Calculated properties

- ScAlO3 (R-3): DFT-HSE06 E_f -3.37 eV per atom
- NaMgBSe3 (Pnma): HSEsol E_f -0.79 eV per atom
- La2TiO5 (Pnma): HSE06+D3 E_f -3.57 eV per atom
- NaMgP7 (P213): r2SCAN+rVV10 E_f -0.32 eV per atom